DFT results

| compound | system | functional | remark | energy change on filling the oxygen vacancy from ½F₂ (charge 0 before and +1 after, Fermi level at the conduction band edge, negative if favourable) [eV] | energy change on filling the oxygen vacancy from ½F₂ (charge +2 before and +1 after, Fermi level at the conduction band edge, negative if favourable) [eV] |
|---|---|---|---|---|---|
| one F atom replacing one O atom in a-InGaZnO₄ cooled at a rate of 270 K ps⁻¹ | at an O site originally bonded to Ga at 1.90 Å, Zn at 1.98 Å, Zn at 2.05 Å, In at 2.19 Å | HISS | a learned potential made the glass; not checked against measurements; one site in one model | -5.14 | -4.71 |